Computed values

We ran r2SCAN+U on LiBeTiF7 (space group R3) and found that its shear modulus is 10 GPa and its Young's modulus is 25 GPa.

When VPd2Cu (space group Pmmm) is calculated with r²SCAN, the shear modulus is 76 GPa and the Young's modulus is 199 GPa.